Computed values

Crystal & Symmetry & System & Theory & Remark & Result \\
\hline
wurtzite GaN & - & Ge–F defect pair (Ge$_{\mathrm{Ga}}$–F$_{\mathrm{N}}$), charge +1, atom: F with 3 Ga at 2.01 to 2.05 Å and 2 N at 2.60 Å, part of the defect & r²SCAN ΔSCF & such values missed their lab check, which had only other elements & F 1s core-level shift with respect to F_N in the +2 charge state -1.12 eV; initial-state contribution to the F 1s core-level shift relative to substitutional F on the N site in charge state +2 -1.25 eV; final-state screening term in ΔE$_B$(F 1s) relative to F_N(q = +2) 0.13 eV \\
Σ29 (423)[11-2] symmetric tilt grain boundary in diamond-cubic C & - & - & HSE06 hybrid DFT & not checked against measurements; may not be converged & W$_{sep}$ 8.69 J m⁻² \\
one Ir atom adsorbed on freestanding graphene with an SW defect & - & - & HSE06+rVV10 on r²SCAN+rVV10 geometries & the same calculation in r2SCAN+rVV10 missed its lab check; the atom heals the defect; the highest hop lies on one face, not in the crossing & ΔE$_{TS}$ for atom permeation, referenced to the gas-phase atom -0.06 eV; energy at the through-sheet saddle point with respect to an adatom on the defect-free sheet 1.12 eV \\
elementary step CH$_3$C(CH$_2$)OH* + * → CH$_3$C(CH)OH* + H* on Rh(111) & - & - & rev-vdW-DF2 & this method missed its lab check & reaction barrier measured from the adsorbed reactant 0.38 eV; TS energy vs. gas-phase reactant -0.97 eV \\
amorphous InGaZnO4 (cooled at 270 K/ps) & - & O atom (bonded to 1 In, 1 Ga and 1 Zn; 3.81 Å from the defect) at an O vacancy (charge +2; the missing O was bonded to 2 In, 1 Ga and 1 Zn; nearest metals In at 2.3 Å, Zn at 2.5 Å, In at 3.0 Å, Ga at 3.3 Å and Ga at 3.4 Å) & LAK on r²SCAN geometries & such values missed their lab check; a learned potential made the glass; includes a lasting rearrangement of the glass & ¹⁷O C_Q 3.28 MHz \\
bare m-HfO$_2$(-111) surface & - & one impact of a neutral 5 eV H atom, incident along the normal, aimed at a point 0.1 Å from the highest Hf atom, on a line that passes 1.69 Å from O at the top and 0.10 Å from Hf 0.9 Å below the top, slab at 0 K & r²SCAN molecular dynamics & not checked against measurements; one trajectory, not a mean & number of broken bonds remaining in the slab 0.00 \\
rutile SnO$_2$ & - & B substitutional on Sn, charge -1, B relaxed off the site, like an interstitial beside a vacancy, no free-carrier scattering, 1e20 defects/cm³ & PBEsol (partly with r²SCAN force constants) + T-matrix and Boltzmann transport & the same calculation in r2SCAN missed its lab check on dopants that give free carriers; the defect's scattering is probably a little low & lattice thermal conductivity perpendicular to the c axis at 300 K 20.4 W/m·K; lattice thermal conductivity along the c axis at 300 K 27.5 W/m·K \\
complexation of aqueous [Ta(HPO$_4$)(OH)$_3$(H$_2$O)$_2$] by H$_3$PO$_4$ to form [Ta(H$_2$PO$_4$)$_2$(OH)$_3$(H$_2$O)] with loss of H$_2$O & - & ligand, in any protonation state: phosphate & r²SCAN-D4/SMD//B3LYP-D4 with no outer waters & not checked against measurements, and ωB97M-V/SMD's mean absolute error on binding constants is 8.1 log units & logarithmic equilibrium constant log K at 25 °C 8.2 \\
H_i defect in amorphous In-Ga-Zn oxide, cation ratio In:Ga:Zn = 4:2:3 & - & 168-atom sample no. 6 & HSE06 hybrid DFT & a learned potential made the glass; the activation energy is too high, to judge by measurements & long-range E$_m$ from the lowest-energy site in the +1 charge state 1.17 eV \\
clean NiSi(010) (Pnma setting, b the shortest axis) & - & tricarbonyl(trimethylenemethane)ruthenium adsorbed, 1.13 nm² cell & r²SCAN+rVV10 & a lower, reacted state exists; the adsorbed molecule has a nearly broken bond; the slab has a lower form & change in the cell's dipole moment on adsorption (positive if its positive end points outward) 0.20 e Å; ΔΦ$_{ads}$ -0.32 eV; ΔE$_{ZPE}$ of adsorption -0.01 eV; adsorption entropy from harmonic vibrational frequencies at 250 °C and 1 bar -221 J/(mol K) \\
reaction Ru(C2H5)Cp(CO)2* + H* → RuCp(CO)2* + C2H6* on Ru(0001) & - & - & RPBE//rev-vdW-DF2 & this method puts whole depositions too far uphill & energy of reaction with all species adsorbed separately -1.25 eV \\
hexagonal Ge & No. 194 & Hf substituting for Ge at the I3-type (T2) stacking fault on the (0001) plane, charge 0 & r²SCAN (VASP) & not checked against measurements & segregation energy at the site closest to the fault plane (negative = bound) 0.103 eV; E$_{seg}$ at the most stable site near the fault, negative for binding 0.088 eV; Δγ per 1% of sites (dilute random solution estimate) 9.2 mJ/m² \\
N_ad on free-standing ML phosphorene & - & - & HSE06 hybrid DFT & the same atoms are lower as another defect; not checked against measurements & E$_f$(q = 0), N$_2$ gas reference 1.73 eV \\
clean β-Ga$_2$O$_3$(010) surface & - & surface Ga atom (bonded to 3 O, and to O of the adsorbate; 0.1 Å below the adsorbate-free surface's top heavy atom) beside the adsorbed product of the step MoO2Cl2 → MoO2Cl* + Cl*, coverage 0.73 per nm² & r²SCAN ΔSCF on r²SCAN+rVV10 geometries & its lab check passed, but had no case like this; the surface is metastable, as it has a lower form; its calibration, in a metal, may not carry over; the product may have lower forms & Ga 2p3/2 core-level binding energy (CLBE, from the surface's pre-adsorption vacuum level, aligned to one measured peak) 1122.96 eV \\
gaseous AlH2(CH3CH(CH3)O) & - & 10 Pa in 100 Pa of N2 & unimolecular rate theory on ωB97M-V//PBE0-D3(BJ) & this method missed its lab check on main-group rates & log10(k$_{max}$ / s⁻¹) for total one-step unimolecular decomposition at 100 °C, with k$_{max}$ an upper bound -8.1; log10(k$_{max}$ / s⁻¹) for total one-step unimolecular decomposition at 200 °C, with k$_{max}$ an upper bound -2.7; log10(k$_{max}$ / s⁻¹) for total one-step unimolecular decomposition at 300 °C, with k$_{max}$ an upper bound 0.8; log10(k$_{max}$ / s⁻¹) for total one-step unimolecular decomposition at 400 °C, with k$_{max}$ an upper bound 2.8; conservative (lower-bound) decomposition temperature, total one-step unimolecular rate of 0.01 s⁻¹ 215 °C \\
amorphous MoO$_3$ with 4.1 × 10¹⁴ OH/cm² (model of Mo native oxide) & - & (cyclopentadienyl)trimethoxohafnium adsorbed, 1.46 nm² cell & transition-state theory on r²SCAN+rVV10 & not checked against measurements; includes a rearrangement of the surface; one patch of a glass that a learned potential made & Arrhenius E$_a$ for molecular desorption at 250 °C 1.93 eV; log10 of the prefactor of molecular desorption in s⁻¹ at 250 °C 22.5; log10 of the rate constant for non-dissociative desorption in s⁻¹ at 150 °C -0.5; log10 of the rate constant for non-dissociative desorption in s⁻¹ at 250 °C 3.9; log10 of the rate constant for non-dissociative desorption in s⁻¹ at 350 °C 6.9; log10 of the rate constant for non-dissociative desorption in s⁻¹ at 450 °C 9.0 \\
amorphous SiO$_2$ after drying, with 1.4 free OH/nm² and exposed, strained Si centers & - & O atom (bonded to S, and to Si of the surface) of intact adsorbed MeSO3H, coverage 0.69 per nm² & PBEsol ΔSCF on r²SCAN+rVV10 geometries & not checked against measurements; one small patch, and a learned potential made the glass; the surface is metastable, as it has a lower form; at best metastable, as a reacted form is lower & O 1s core-electron binding energy (CEBE) shift referenced to O attached to S in an isolated CH3SO3H molecule 1.22 eV \\
O-deficient site (V_O) with 2 H added, close to the a-Al$_2$O$_3$/a-InGa$_3$Zn$_2$O$_8$ interface & - & 2.6 Å into the amorphous InGa3Zn2O8 from interface 1 & r2SCAN meta-GGA & one site in one model; the passivant doesn't stay bonded at the defect; its depth differs with its charge; this method missed its lab check & O-H bond distance, charge state +4 0.998 Å; harmonic O–H stretching wavenumber in charge state +4 3089 cm-1; anharmonically corrected O-H stretching frequency, q = +4 2717 cm-1; harmonic O–deuterium stretch wavenumber, q = +4 2249 cm-1; anharmonic O-D stretching frequency, charge state +4 2056 cm-1 \\
gas-phase elimination of the OH⁻ anion from Pb(OH)$_3$⁻ to leave Pb(OH)$_2$ & - & - & ωB97M-V//ωB97X-D3(BJ) & not checked against measurements & dissociation energy (T = 0 K) 2.86 eV \\
HfCl4 adsorbed on bare Ta(110) & - & coverage 0.81 per nm², intact & r²SCAN+rVV10 & partly dissociated, with a bond stretched by over 18% & E$_{def}$(surface) 0.70 eV; adsorbate distortion energy 4.54 eV; interaction term of the adsorption energy, with adsorbate and surface in their deformed geometries -8.69 eV; ΔE$_c$,nl on adsorption (nonlocal dispersion term) -0.79 eV; ZPE change on adsorption 0.01 eV; highest harmonic wavenumber of the adsorbate 287 cm-1 \\
an isolated pair of neutral Nb and Cd atoms & - & lowest electronic state found, spin-unrestricted & scalar-relativistic r²SCAN & - & difference between the numbers of majority- and minority-spin electrons at 0.7 Å 3; difference between the numbers of majority- and minority-spin electrons at 0.8 Å 5; difference between the numbers of majority- and minority-spin electrons at 0.9 Å 3; difference between the numbers of majority- and minority-spin electrons at 1 Å 3; difference between the numbers of majority- and minority-spin electrons at 1.1 Å 3; difference between the numbers of majority- and minority-spin electrons at 1.2 Å 3 \\
amorphous In2O3 & - & O atom (bonded to 3 In; 3.76 Å from the defect) at interstitial H (charge -1; as a hydroxyl; nearest metals In at 2.2 Å, In at 2.4 Å, In at 2.5 Å, In at 3.0 Å and In at 3.4 Å) & r2SCAN meta-GGA & such values missed their lab check; a learned potential made the glass; it may ionize in a larger cell; metals trap two of the electrons, and in HSE06 such forms are almost never as stable as charge +1 & ¹⁷O C_Q 4.52 MHz; EFG asymmetry parameter η 0.35 \\
loss of one H atom from adsorbed Ta(C$_2$H$_5$)(CH$_3$)$_3$Cl to the surface, forming Ta(C$_2$H$_4$)(CH$_3$)$_3$Cl* and H*, on Al-terminated Al$_3$Ta(110) & - & - & harmonic transition-state theory on r²SCAN+rVV10//rev-vdW-DF2 & the same calculation in rev-vdW-DF2 missed its lab check on barriers; the barrier may be far too high, as the path may not begin at the reactant's lowest pose; further bonds break past the saddle & base-10 logarithm of the forward reaction rate constant in s⁻¹ at 200 °C 4.1; base-10 logarithm of the forward reaction rate constant in s⁻¹ at 300 °C 5.6; base-10 logarithm of the forward reaction rate constant in s⁻¹ at 400 °C 6.7; log10 of the reverse rate coefficient in s⁻¹ per surface site at 300 °C, for unit coverages of the reacting species 8.0 \\
complex-formation step [Al(HO$_2$)$_2$(H$_2$O)$_4$]⁺ + HO$_2$⁻ → [Al(HO$_2$)$_3$(H$_2$O)$_3$] + H$_2$O in aqueous medium & - & ligand, in any protonation state: peroxide & LC-ωPBE-D3(BJ)/SMD//B3LYP-D4 with no outer waters & the same calculation in ωB97M-V/SMD missed its lab check; the method's mean absolute error on like measurements is 8.8 log units & log10 of the stability constant at 25 °C 12.7 \\
monoclinic ZrO$_2$ & No. 14 & Ag interstitial & DD-RSH-CAM & a further charge may be stable; a lower state may be missing; this method missed its lab check & most positive stable charge 3 e; minimum stable charge state -1 e \\
NH$_2$⁻ + Nb(NH$_2$)$_3$ fragmentation channel in DEA to gaseous Nb(NH$_2$)$_4$ & - & - & r²SCAN-D4//ωB97X-D3(BJ) & not checked against measurements & thermochemical threshold at 0 K 3.28 eV \\
H atom loss from gaseous ZrH$_3$Cl to form ZrH$_2$Cl & - & - & CCSD(T)//ωB97X-D3(BJ) & not checked against measurements; a structure keeps a stray imaginary mode & bond dissociation energy at 0 K 3.05 eV \\
gaseous Mo(OMe) & - & name: methoxomolybdenum & ωB97X-D3(BJ) & - & net Hirshfeld charge on the Mo atom 0.28 e; Hirshfeld partial charge on the methoxido ligand -0.28 e; Hirshfeld spin population ρ$_{spin}$(Mo) 4.82; Hirshfeld spin on the OMe ligand 0.18 \\
tetragonal Lu$_2$CoGa$_8$ & No. 123 & r2SCAN structure & PBEsol + Boltzmann transport with a constant mean free path & the same calculation in r2SCAN missed its lab check; so anisotropic that a polycrystal's value can lie far from the mean & low-field ordinary Hall constant at 295 K for a field applied along the a direction (positive if hole-like) -2.26 ×10⁻¹⁰ m³/C; low-field ordinary Hall coefficient R$_H$ at 295 K for B ∥ c -3.34 ×10⁻¹⁰ m³/C; ordinary Hall effect (OHE) coefficient averaged over orientations at 295 K (weak field, negative for electrons) -2.62 ×10⁻¹⁰ m³/C \\
clean Ru(0001) surface versus an a-SiO$_2$ surface with 4.1 OH groups per nm² & - & initial uptake of bis(ethylcyclopentadienyl)ruthenium after the inhibitor hexamethyldisilazane (100 Pa; a full layer wherever it stays), precursor at 10 Pa & transition-state theory on optB88-vdW//r²SCAN+rVV10 (no better than guessing on published processes) & r2SCAN+rVV10 missed its lab check on sticking probabilities; first steps on ideal surfaces, not a film's selectivity; one patch of a glass that a learned potential made; the reference surface relaxed to a lower form; the slab has a lower form; this approach missed its lab check on selectivity; uptake on Ru(0001) is rough; uptake on SiO2 is rough & log10[uptake rate on Ru(0001) / uptake rate on SiO$_2$] at 150 °C 40.9; log10[uptake rate on Ru(0001) / uptake rate on SiO$_2$] at 250 °C 33.4 \\
Ge dangling bond (backed by three Ge) with added H near the interface of nitrided GeO2 on Ge(001) & - & 0.9 Å into the Ge from interface 2 & r2SCAN meta-GGA & one site in one model; a lower structure may be missing; not checked against measurements & E$_{bind}$ of H (isolated-atom reference, positive = stable against loss of the atom), same charge 0 with and without the atom 2.91 eV; dissociation energy to release a free H atom with the Fermi level at the VBM of Ge (positive if bound) 2.77 eV; hydrogen binding energy referenced to the free atom for a Fermi level in the middle of the germanium band gap (positive when bound) 2.64 eV; hydrogen binding energy referenced to the free atom for a Fermi level at the germanium conduction band edge (positive when bound) 2.51 eV \\
a-In-Ga-O (cation ratio In:Ga = 1:1) & - & Ga atom (with a share of the trapped electrons; neighbours O at 1.86, 1.88, 1.98 and 2.05 Å; nearest metal In at 2.70 Å; 3.07 Å from the defect) at an O vacancy holding one H (charge -1; as H on metal; the missing O was bonded to 4 In; nearest metals In at 2.1 Å, In at 2.3 Å, In at 2.3 Å, In at 2.6 Å and Ga at 3.1 Å) & HSE06 on r²SCAN geometries & such values missed their lab check; a learned potential made the glass; it may ionize in a larger cell; metals trap two of the electrons, and in HSE06 such forms are almost never as stable as charge +1; the sign means little, as η is near 1 & ⁷¹Ga C_Q -18.1 MHz; EFG asymmetry parameter η 0.93 \\